Computed values

K-Au compound K3Au (space group Cmcm), compare: mixture / DFT-LDA / V_0 (LDA): 40.69 Å3/atom / formation energy in the local density approximation: -0.110 eV/atom
Ti2GeO6 (space group Ibam) / r2SCAN meta-GGA / net magnetic moment μ: 0.00 μ_B/atom
magnesium manganese tantalum nitride (Mg4MnTaN6) (space group C2/m) / r2SCAN meta-GGA / mean atomic volume: 9.9 Å3/atom
Na7Y2(P3O10)(P2O7)2 (space group P2/c) / r2SCAN meta-GGA / G-modulus: 26 GPa / modulus of elasticity: 66 GPa